Computed values

1. the gas-phase reaction MoBr4 → MoBr3 + Br: ωB97M(2)//PBE0-D3(BJ) BDE at 298 K 282.0 kJ/mol
2. the gas-phase reaction ZrCp(OMe)3 → ZrCp(OMe)2 + OMe: r2SCAN-D4//PBE0-D3(BJ) (remark: not checked against measurements) BDE at 298 K 422.6 kJ/mol
3. the gas-phase reaction SnF3(OH) → SnF3 + OH: ωB97M-V//PBE0-D3(BJ) (remark: not checked against measurements) BDE at 298 K 354.8 kJ/mol, free energy change ΔG for the reaction at 298 K, 1 bar 313 kJ/mol, free energy change ΔG for the reaction at 500 K, 1 bar 284 kJ/mol, free energy change ΔG for the reaction at 700 K, 1 bar 255 kJ/mol
4. gas-phase reaction SnMe3(NHEt) → SnMe3 + NHEt: ωB97M-V//PBE0-D3(BJ) (remark: not checked against measurements) BDE at 298 K 290.7 kJ/mol, free energy change ΔG for the reaction at 298 K, 1 bar 240 kJ/mol, free energy change ΔG for the reaction at 500 K, 1 bar 204 kJ/mol, free energy change ΔG for the reaction at 700 K, 1 bar 168 kJ/mol
5. the gas-phase reaction Li(NMe2) → Li + NMe2: r2SCAN-D4//PBE0-D3(BJ) (remark: not checked against measurements) BDE at 298 K 213.3 kJ/mol
6. gas-phase reaction Zr(NMe2)3(dmae) → Zr(NMe2)3 + dmae, dmae: 2-dimethylaminoethoxo: r2SCAN-D4//PBE0-D3(BJ) (remark: not checked against measurements) BDE at 298 K 465.1 kJ/mol
7. gas-phase reaction PCl2(NEt2) → PCl2 + NEt2: CCSD(T)//PBE0-D3(BJ) (remark: not checked against measurements) BDE at 298 K 303.4 kJ/mol
8. the gas-phase reaction LiBr → Li + Br: PBE0-D3(BJ) (remark: not checked against measurements) BDE at 298 K 395.8 kJ/mol, entropy of reaction at 298 K and 1 bar 90 J/(mol K)
9. gas-phase reaction SnHEt3 → SnHEt2 + Et: r2SCAN-D4//PBE0-D3(BJ) BDE at 298 K 238.8 kJ/mol
10. gas-phase reaction MgCp(NMe2) → MgCp + NMe2: PBE0-D3(BJ) (remark: not checked against measurements) BDE at 298 K 261.3 kJ/mol, entropy of reaction at 298 K and 1 bar 174 J/(mol K)
11. gas-phase reaction AlHEt2 → AlEt2 + H: CCSD(T)//PBE0-D3(BJ) (remark: not checked against measurements) BDE at 298 K 355.1 kJ/mol
12. the gas-phase reaction YCp2(NEt2) → YCp2 + NEt2: PBE0-D3(BJ) (remark: not checked against measurements) BDE at 298 K 332.5 kJ/mol, entropy of reaction at 298 K and 1 bar 193 J/(mol K)
13. the gas-phase reaction Nb(NtBu)Et3 → Nb(NtBu)Et2 + Et: ωB97M(2)//PBE0-D3(BJ) (remark: not checked against measurements) BDE at 298 K 274.1 kJ/mol
14. gas-phase reaction Hf(vinyl)Cl3 → HfCl3 + vinyl: ωB97M(2)//PBE0-D3(BJ) (remark: not checked against measurements) BDE at 298 K 359.5 kJ/mol
15. gas-phase reaction HfI(NMe2)3 → Hf(NMe2)3 + I: ωB97M(2)//PBE0-D3(BJ) (remark: not checked against measurements) BDE at 298 K 413.3 kJ/mol
16. gas-phase reaction GeMe3(vinyl) → GeMe3 + vinyl: r2SCAN-D4//PBE0-D3(BJ) (remark: not checked against measurements) BDE at 298 K 341.5 kJ/mol